First-principles data

| compound | space group | system | functional | remark | result |
|---|---|---|---|---|---|
| amorphous In-Zn oxide (In:Zn = 5:1) | - | In atom (bonded to 6 O at 2.11 to 2.19 Å), defect-free, quenched sample 5 | r2SCAN with semicore states | such values missed their lab check, which had only other elements; a learned potential made the glass | quadrupole coupling constant C_Q of ¹¹⁵In 115 MHz |
| transition state for the gas-phase ligand-exchange reaction W(CH3)6 + Zn(C2H5)2 → W(C2H5)(CH3)5 + Zn(C2H5)(CH3) | - | singlet PES, step 1/2 | ωB97X-D3(BJ) | - | imag. freq. (abs. value) 120 cm-1; Σq_Hirshfeld (atoms of reactant 1) 0.04 e |
| germanium | - | defect pair of arsenic on a lattice site and phosphorus on a lattice site, total magnetic moment 0 μB for q = +2 and 1 μB for q = +1 | HISS | the pair isn't bound at some charges; from an extrapolated curve; such barriers missed their lab check, and real ones can be far lower | electron capture barrier Eb (classical, CCD, initial charge state q = +2) 0.21 eV; Marcus activation energy for electron capture by the defect in charge state +2 0.07 eV; Marcus barrier for valence-band hole capture by the +1 charge state 0.00 eV |
| α-cristobalite SiO2(101) surface with 4.9 single silanol groups per nm² | - | O atom (in CH3O3Zn; bonded to 2 O) of the adsorbed product of the step O-ZnMe* + O3 → O-Zn(OOOMe)* (earlier: ZnMe2 binds at O-H and loses Me as CH4), coverage 0.61 × 10¹⁴ cm⁻² | HSE06 ΔSCF on r2SCAN+rVV10 geometries | not checked against measurements; the product may have lower forms; less sure, as electrons probably drifted into a level that the hole pulls down | O 1s CLS vs. O bonded to 2 O in gas-phase O3 -6.95 eV |
| rutile SnO2 | P42/mnm | Cd on Sn's site, charge 0, spin 1, about D2h symmetry, nucleus: Sn with 6 O at 2.05 to 2.07 Å, 2.05 Å from the atom with the most spin, mean of 8 alike | r2SCAN on HSE06 geometries | - | integrated spin magnetization in the atom's Voronoi volume -0.001 electrons |
| one carbon atom introduced into the amorphous W36Si14N50 structure | - | single configuration, highest saddle point along the easiest infinite (percolating) pathway, N/W/W neighbours at 1.29/2.18/2.28 Å, no zero-point correction | RPBE on rescaled r2SCAN geometries | not checked against measurements; the glass itself settled at a saddle, which makes this unsure; for H in metallic glasses such barriers are mostly above the measured ones; a learned potential made the glass | activation energy for carbon permeation per atom, relative to diamond 2.86 eV |
| amorphous In-Ga-Zn oxide (In:Ga:Zn = 2:3:1) | - | In atom (with a share of the trapped electrons; neighbours O at 2.08, 2.11 and 2.18 Å; nearest metal Ga at 2.71 Å; 1.66 Å from the defect) at an O vacancy (charge 0; the missing O was bonded to 2 In and 1 Ga; nearest metals Ga at 1.5 Å, In at 1.7 Å, In at 2.5 Å, Ga at 2.8 Å and Zn at 3.1 Å) | r2SCAN | not checked against measurements; a learned potential made the glass; with the core hole its sign may differ | In 1s XPS binding energy shift (initial-state approximation) referenced to the mean of all In sites in the defect-free film 0.14 eV; initial-state indium 1s core-electron binding energy minus that of the same atom without the defect 0.16 eV |
| Ga/RuAl(110) (single adatom, bare surface) | - | - | transition-state theory on rev-vdW-DF2 | the same calculation in r2SCAN+rVV10 missed its lab check on barriers | hopping rate per path in the second easiest direction at 25 °C 0.042 s⁻¹; hopping rate per path in the second easiest direction at 100 °C 27 s⁻¹; hopping rate per path in the second easiest direction at 250 °C 43000 s⁻¹; hopping rate per path in the second easiest direction at 400 °C 2.6e+06 s⁻¹ |
| a-GaZnO (Ga:Zn = 1:2) | - | O atom (bonded to 1 Ga and 3 Zn; 2.95 Å from the defect) at an O vacancy holding two H (charge +2; as one H on metal and a hydroxyl; the missing O was bonded to 1 Ga and 3 Zn; nearest metals Ga at 1.7 Å, Zn at 2.3 Å, Zn at 2.8 Å, Zn at 3.0 Å and Zn at 3.4 Å) | r2SCAN | such values missed their lab check; a learned potential made the glass | ¹⁷O quadrupole coupling C_Q (eQV_zz/h) -3.85 MHz; quadrupolar asymmetry parameter ηQ 0.59 |
| heavily Ti-doped In2O3 (Ia-3) with 1.56% substitution on the In sublattice (4.8×10²⁰ cm⁻³) | - | charge-neutral periodic doping, site bonded to 6 oxygen atoms, cell fixed to the undoped r2SCAN lattice, dopant site symmetry 2, no spin-orbit interaction | LAK on r2SCAN geometries | not checked against measurements; another form is close in energy, and other methods may prefer it | average energy above the valence band maximum of the Ti d level in the conduction band 3.76 eV; E_min − E_VBM for the Ti d level in the conduction band 3.54 eV; upper edge of the titanium d resonance in the conduction band with respect to the valence-band maximum 4.20 eV; filling factor of the Ti d level inside the conduction band (CB) 0.0 %; proportion of the titanium d level in the conduction band residing on titanium 68 % |
| gallium(III) nitride | - | strontium substitutional on gallium, q = 0, S = 1/2, approximate Cs symmetry | HSE06 | - | net unpaired spin on all gallium atoms combined -0.02 electrons; net unpaired spin on all nitrogen atoms combined 0.97 electrons; net unpaired spin on all strontium atoms combined 0.05 electrons |
| 4H-carborundum | - | tantalum substitutional on silicon, 4H polytype, charge 0, spin 1/2, on the quasi-cubic site of Si, about C1 symmetry, nucleus: Si with 4 C at 1.85 to 1.89 Å, 3.18 Å from the atom with the most spin, mean of 2 alike | DD-PBE0 on HSE06 geometries | not fully relaxed; the isotropic part lacks core polarization | ²⁹Si a_iso -31.2 MHz; b(²⁹Si) (A∥ = a + 2b) -1.54 MHz |
| pre-reaction complex of the gas-phase insertion TaBr5 + SiHCl → Ta(SiHBrCl)Br4 | - | spin multiplicity 1 | ωB97X-D3(BJ) | - | r_Ta–Br (bond cleaved in the reaction) 2.65 Å; Mayer bond order of the Ta–Br bond broken in the reaction 0.61; Ta–Si distance (bond formed in the reaction) 3.22 Å; MBO(Ta–Si) for the bond formed during the reaction 0.22; Si–Br distance (bond formed in the reaction) 2.46 Å; MBO(Si–Br) for the bond formed during the reaction 0.70 |
| vacant O site near the boundary between a nitrided SiO2 film and the polar faces of the 4H polytype of SiC | - | 2.3 Å into the amorphous SiO2 from interface 1, the Si face, (0001), of 4H-SiC against nitrided SiO2, total charge 0, reaction: among the atoms of Si-Si + HF, a step that breaks Si-Si and F-H and forms Si-H, Si-H and Si-F | HISS | one path at one site in one model; not checked against measurements | reaction energy, ΔE 0.04 eV |
| Nb3Al | Pm-3n | free-standing 1.76 nm thick (100) film, 13 atomic layers, both faces Al/Nb-terminated, 300 K, current along the more conductive in-plane <100> axis | RPBE on rescaled r2SCAN geometries | not checked against measurements; functionals differ widely on its moments | Sharvin conductance per unit width 10.0 G₀/nm; ballistic conductance per unit cross-sectional area 0.439 ×10¹⁵ S/m²; ballistic G/A as a fraction of the bulk value 0.457; electrical conductivity normalized to the bulk value for the same constant relaxation time 0.283 |
| the gas-phase protolysis Sc(Me-amd)3 + CH3OH → Sc(Me-amd)2(CH3O) + HMe-amd | - | HMe-amd: N,N'-dimethylacetamidine, Me-amd: N,N'-dimethylacetamidinate | ωB97X-D3(BJ) | - | r(Sc–O) for the bond formed in the first product 1.87 Å; Mayer's bond order for the new scandium-oxygen bond in the first-listed product 0.87; Hirshfeld charge of Sc in the first product 0.59 e; d(H–N) of the new bond in the second product 1.00 Å; Mayer bond order of the new H-N bond in the second product 0.97 |
| a-InGaO (In:Ga = 1:2) | - | O atom (bonded to 1 In and 2 Ga; 3.15 Å from the defect) at an O vacancy (charge +2; the missing O was bonded to 1 In and 2 Ga; nearest metals In at 2.1 Å, Ga at 2.2 Å, Ga at 2.4 Å, Ga at 3.0 Å and Ga at 3.7 Å) | r2SCAN | not checked against measurements; a learned potential made the glass; includes a lasting rearrangement of the glass; without the cell's charged background, about 0.2 eV higher per unit of positive charge; with the core hole its sign may differ | O 1s XPS binding energy shift (initial-state approximation) referenced to the mean of all O sites in the defect-free film 0.02 eV; initial-state oxygen 1s core-electron binding energy minus that of the same atom without the defect 0.18 eV |
| beta-trisilicon tetranitride | - | technetium substitutional on silicon, total spin moment of 1 μB in the -2 charge state and 0 μB in the -3 charge state, with a metastable structure in the -2 charge state | HISS | one charge is never the lowest (negative U) | configuration-coordinate difference ΔQ between the q = -2 and q = -3 equilibrium geometries 1.60 amu^½ Å; largest atomic displacement between the -2 and -3 charge states 0.13 Å |
| otherwise clean Si(001)-2x1 strained in plane by +1.5% | - | reaction SiH2Cl* → SiHCl* + H* (decomposition of an adsorbed fragment; the group's H moves to a surface Si atom that is two bonds from its site) at the two atoms of one dimer (Si-SiH2Cl and Si-Cl), 2.44 nm² slab cell | rev-vdW-DF2//r2SCAN+rVV10 | r2SCAN+rVV10 missed its lab check on barriers; a bare dimer is flat rather than buckled in some state; a spin crossing wasn't calculated; on this stretched face a flat dimer may be lower; the reference surface relaxed to a lower form | Ea 1.17 eV |
| wurtzite AlN | P63mc | Hf on Al's site next to a vacancy of N, charge +1, spin 1/2, about Cs symmetry, nucleus: N with 4 Al at 1.86 to 1.91 Å, 4.23 Å from the atom with the most spin, mean of 2 alike | HSE06 | - | ¹⁴N HFC principal value Aii (lowest in magnitude) 1.65 MHz; intermediate-magnitude principal value of the ¹⁴N hyperfine tensor 1.73 MHz; largest-magnitude principal value of the ¹⁴N hyperfine tensor 3.07 MHz; part of the ¹⁴N hyperfine constant a_iso due to core-electron spin polarization -0.30 MHz |
| bare tetragonal SrTiO3(001), TiO2-ended | - | ordered monolayer of the alcohol C4H10O (R-OH → RO* + H*, R = butyl, H* on a surface anion), packing density 4.95 molecules/nm², 3 per supercell | optB88-vdW on rev-vdW-DF2 geometries | this kind of calculation missed its lab check; such changes were mostly too negative; protons moved, so the layer isn't quite the equation's product | vacuum level shift ΔE_vac on coating, excluding band bending -1.26 eV |
| aqueous cleavage of the Ge-Si bond of Ge(OH)2-Si on an edge of a ten-atom cage cut from silicon and capped with H, as on a (100) face, with Si elsewhere (a cluster model of SiGe) by HF2⁻ | - | 3 extra explicit H2O, [etchant] = 1 M, associative pathway | ωB97M-V/C-PCM//B3LYP-D4 | this method missed its lab check | G_rel of the product complex (25 °C, reference: infinitely separated reactants) 8.4 kJ/mol |
| rhodium substituting for a single nickel atom 4.4 Å beneath the nickel-terminated (100) surface of delta-Ni2Si | - | axes chosen so that b < a < c | BEEF-vdW on rescaled rev-vdW-DF2 geometries | the same calculation in rev-vdW-DF2 missed its lab check on pure metals; the clean slab may be magnetic | substitution energy of Rh for Ni relative to solid Rh and ferromagnetic bulk Ni -0.31 eV |
| hydroxylated hexagonal La2O3(0001), with 10.0 OH per nm² | - | reaction OH* + MeOH → OMe* + H2O (surface group's replacement), 1.20 nm² cell | ωB97M-V//r2SCAN+rVV10 | not checked against measurements | precursor-state adsorption energy before reaction (negative = bound) -1.03 eV; energy change on going from the separated reactants to the separated products -0.10 eV; reaction energy to the adsorbed product state, referenced to the separated reactants, before desorption -0.42 eV; energy cost of desorbing the gaseous product from the surface 0.33 eV |